{"compound": "monoclinic Hf2 S1 Se7 Sn2", "space_group": "Cm", "method": "MACE-MPA-0+D3(BJ) (machine-learned potential)", "shear modulus (VRH average) [GPa]": 17.30, "E_VRH [GPa]": 42.29, "highest zone-center phonon frequency of the computed cell [cm-1]": 280.6, "excess enthalpy over a mechanical mixture of P3m1 HfSnS₄ and P3m1 HfSnSe₄ [meV per atom]": -8.768, "ν_VRH": 0.222}
{"compound": "orthorhombic Pt1 Si2 Ti1", "space_group": "Pmn2₁", "method": "PET-OMat-S (machine-learned potential)", "shear modulus (VRH average) [GPa]": 52.62, "E_VRH [GPa]": 142.3}
{"compound": "ZrOTe", "space_group": "P213", "method": "r2SCAN", "shear modulus (VRH average) [GPa]": 43.44, "E_VRH [GPa]": 116.0, "elastic tensor component C11 [GPa]": 160.5, "elastic tensor component C12 [GPa]": 95.84, "elastic tensor component C44 [GPa]": 52.96, "ν_VRH": 0.335}
{"compound": "cubic Lu3 S4 Sc1", "space_group": "Pm3̄m", "method": "MACE-MPA-0 (machine-learned potential)", "shear modulus (VRH average) [GPa]": 49.43, "E_VRH [GPa]": 128.1, "highest zone-center phonon frequency of the computed cell [cm-1]": 276.5, "excess enthalpy over a mechanical mixture of Fm3̄m ScS and Fm3̄m LuS [meV per atom]": 11.06, "ν_VRH": 0.295, "longitudinal acoustic velocity (polycrystalline average) [km s⁻¹]": 4.756}
{"compound": "hexagonal Hf1 N2 W1", "space_group": "P6̄m2", "method": "PET-OMAD-S (machine-learned potential)", "shear modulus (VRH average) [GPa]": 187.4, "E_VRH [GPa]": 462.9, "elastic tensor component C11 [GPa]": 559.3, "elastic tensor component C12 [GPa]": 133.9, "elastic tensor component C13 [GPa]": 164.8, "elastic tensor component C33 [GPa]": 579.6}
{"compound": "orthorhombic Cd1 O2 Zn1", "space_group": "Pmc2₁", "method": "SevenNet-l3i5 (machine-learned potential)", "shear modulus (VRH average) [GPa]": 26.72, "E_VRH [GPa]": 74.28}
{"compound": "monoclinic Ga1 In5 Se6", "space_group": "Cm", "method": "PET-OMAD-S+D3(BJ) (machine-learned potential)", "shear modulus (VRH average) [GPa]": 18.62, "E_VRH [GPa]": 47.48, "ν_VRH": 0.275}
{"compound": "SnSiO4", "space_group": "P21", "method": "rigid-ion Morse (force field)", "remark": "doubtful: it relaxed to a cell whose proportions differ from the given one's by over 8%", "shear modulus (VRH average) [GPa]": 30.21, "E_VRH [GPa]": 62.87, "highest zone-center phonon frequency of the computed cell [cm-1]": 1018, "ν_VRH": 0.040, "longitudinal acoustic velocity (polycrystalline average) [km s⁻¹]": 3.961, "speed of sound (shear waves, polycrystal) [km s⁻¹]": 2.741}
{"compound": "rhombohedral C4 Hf3 Ti1", "space_group": "R3̄m", "method": "SevenNet-l3i5 (machine-learned potential)", "shear modulus (VRH average) [GPa]": 174.8, "E_VRH [GPa]": 423.0, "elastic tensor component C11 [GPa]": 476.8, "elastic tensor component C12 [GPa]": 126.9, "elastic tensor component C13 [GPa]": 136.6, "elastic tensor component C33 [GPa]": 434.3}
{"compound": "orthorhombic Si3 Sn1", "space_group": "Fmm2", "method": "r2SCAN", "shear modulus (VRH average) [GPa]": 40.38, "E_VRH [GPa]": 102.1, "ν_VRH": 0.264, "hardness (Vickers, empirical estimate) [GPa]": 6.098, "longitudinal acoustic velocity (polycrystalline average) [km s⁻¹]": 6.085, "speed of sound (shear waves, polycrystal) [km s⁻¹]": 3.445}
{"compound": "MgCd3O4", "space_group": "Pm-3m", "method": "PBE", "remark": "doubtful", "shear modulus (VRH average) [GPa]": 51.43, "E_VRH [GPa]": 136.2, "ν_VRH": 0.324, "longitudinal acoustic velocity (polycrystalline average) [km s⁻¹]": 5.376, "speed of sound (shear waves, polycrystal) [km s⁻¹]": 2.742, "Debye temperature from elastic constants [K]": 389.9}
{"compound": "orthorhombic Al3 As5 In2", "space_group": "Imm2", "method": "PET-OMAD-S+D3(BJ) (machine-learned potential)", "shear modulus (VRH average) [GPa]": 29.99, "E_VRH [GPa]": 78.20, "ν_VRH": 0.304, "hardness (Vickers, empirical estimate) [GPa]": 4.529, "longitudinal acoustic velocity (polycrystalline average) [km s⁻¹]": 4.747, "speed of sound (shear waves, polycrystal) [km s⁻¹]": 2.521}
{"compound": "cubic Mg4 O8 Si1 Sn1", "space_group": "F4̄3m", "method": "rigid-ion Morse (force field)", "shear modulus (VRH average) [GPa]": 57.57, "E_VRH [GPa]": 153.1, "highest zone-center phonon frequency of the computed cell [cm-1]": 894.0, "excess enthalpy over a mechanical mixture of Fd3̄m Mg₂SiO₄ and Fd3̄m Mg₂SnO₄ [meV per atom]": 29.05}
{"compound": "tetragonal In1 N5 Sc2 Y2", "space_group": "I4/mmm", "method": "PET-OMat-S (machine-learned potential)", "shear modulus (VRH average) [GPa]": 112.0, "E_VRH [GPa]": 273.5, "elastic tensor component C11 [GPa]": 318.3, "elastic tensor component C12 [GPa]": 64.78, "elastic tensor component C13 [GPa]": 100.1, "elastic tensor component C33 [GPa]": 304.0}
{"compound": "trigonal Cs2 O6 Rb2 Se1 W1", "space_group": "P3", "method": "PET-OMat-S+D3(BJ) (machine-learned potential)", "shear modulus (VRH average) [GPa]": 6.68, "E_VRH [GPa]": 18.06, "elastic tensor component C11 [GPa]": 35.74, "elastic tensor component C12 [GPa]": 16.93, "elastic tensor component C13 [GPa]": 13.25, "elastic tensor component C33 [GPa]": 27.10}
{"compound": "monoclinic Mo1 O6 W1", "space_group": "Pm", "method": "rVV10", "shear modulus (VRH average) [GPa]": 48.60, "E_VRH [GPa]": 116.7}